Simulation summary

DFT (PBE) gives In3GaAsSb3 in Pmm2 (+5.4% shear strain between [100] and [010]) a strain energy of 4.417 meV atom⁻¹ and a τ_shear of 0.813 GPa. PET-OMat-S (machine-learned potential) gives Ga3AlN4 in Pm (+2% biaxial strain in the (001) plane) a strain energy of 10.45 meV atom⁻¹ and an average in-plane stress (tensile positive) of 7.147 GPa. EAM (force field) gives Fe4Pt3Pd in Cmmm ((010) in-plane biaxial strain of +1%, no out-of-plane cell relaxation) a strain energy of 3.597 meV atom⁻¹ and an average in-plane stress (tensile positive) of 4.388 GPa. DFT (PBEsol) gives ordered In0.5Al0.5P0.5Sb0.5 in P-4m2 (-2% axial strain in the [100] direction) a strain energy of 2.906 meV atom⁻¹ and a σ (uniaxial, tension positive) of -1.670 GPa. PET-MAD-S 1.6 (machine-learned potential) predicts that ordered ZnS0.6Se0.4 in Cm (+3% strain along [001], no Poisson relaxation) has a strain energy of 7.047 meV atom⁻¹ and a σ (uniaxial, tension positive) of 3.600 GPa. MACE-MPA-0 (machine-learned potential) gives YInAlN3 in P2_1 (+2.4% [100]/[010] shear strain) a strain energy of 1.616 meV atom⁻¹ and a τ_shear of 1.479 GPa. PET-OMat-S (machine-learned potential) gives WMoRu6 in P-6m2 (-1% biaxial strain in the (0001) plane) a strain energy of 3.270 meV atom⁻¹ and an average in-plane stress (tensile positive) of -3.293 GPa. PET-OMat-S (machine-learned potential) gives Li2CuW2O8 in P-1 (-1.5% axial strain in the [100] direction) a strain energy of 1.095 meV atom⁻¹ and a σ (uniaxial, tension positive) of -2.044 GPa. MACE-MPA-0+D3(BJ) (machine-learned potential) predicts that La3Sc2N5 in C2/m (+1% (001) biaxial strain) has a strain energy of 2.519 meV atom⁻¹ and an average in-plane stress (tensile positive) of 2.591 GPa. r²SCAN+D4 gives KMgSb in P4/nmm (-4.5% (110) biaxial strain) a strain energy of 35.57 meV atom⁻¹ and an average in-plane stress (tensile positive) of -3.306 GPa. PET-MAD-S 1.6 (machine-learned potential) gives smithsonite (ZnCO3) in R-3c (-3.6% axial strain in the [0001] direction) a strain energy of 4.665 meV atom⁻¹ and a σ (uniaxial, tension positive) of -4.504 GPa. PET-OMAD-S (machine-learned potential) predicts that SnSiGe2 in I-42d (-1.5% biaxial strain in the (001) plane) has a strain energy of 3.088 meV atom⁻¹ and an average in-plane stress (tensile positive) of -1.374 GPa. r2SCAN meta-GGA gives δ′-NbN in P6_3/mmc (-2% (11-20) biaxial strain) (remark: doubtful: it includes the strain energy of another functional's geometry) a strain energy of 33.71 meV atom⁻¹. MACE-MPA-0 (machine-learned potential) predicts that TiWO5 in Amm2 (-0.75% (100) biaxial strain) has a strain energy of 2.078 meV atom⁻¹ and an average in-plane stress (tensile positive) of -3.324 GPa. r2SCAN meta-GGA gives KLaSiS4 in P2_1/m (-1.2% (001) biaxial strain) a strain energy of 1.717 meV atom⁻¹ and an average in-plane stress (tensile positive) of -0.832 GPa. DFT (PBE) gives Y2O3 in R-3c (-2.4% (11-20) biaxial strain) a strain energy of 12.27 meV atom⁻¹ and an average in-plane stress (tensile positive) of -5.516 GPa.